the cadmium beryllium sulfide CdBeS2 (Pna2_1, #33) was studied in r2SCAN+U, scaled to measurement, where its E_em(Mn²⁺) from r²SCAN+U equals 2.22 eV. The (0001) surface of Sc5Si3 (P63/mcm) was studied in DFT (PBEsol), where its WF equals 2.8 eV. Within DFT (r2SCAN), Cu4Hg8Ga3NbS16 (I-4, #82) is found to have a cell volume per atom of 22 Å³ per atom. Within DFT (r2SCAN), Sr7PbMn4Sb4O24 (I-4, #82) is found to have a K_0 of 151 GPa. Within DFT (r2SCAN), Sc3GeN2 (P6_3/mmc, #194) is found to have a proportion of the equilibrium crystal habit covered by {0001} faces of 2 %. Within vdW-DF3-opt2, 3R-TaS2 (R3m, #160) is found to have a net magnetization of 0.0 μB/atom. Within DFT (r2SCAN), intermetallic Ta2CrRe (Fm-3m, #225) (treated as non-magnetic) is found to have an E_f of -0.2 eV atom⁻¹. Within DFT (r2SCAN), YAl3N4 (Cm) is found to have an E_f of -1.4 eV atom⁻¹.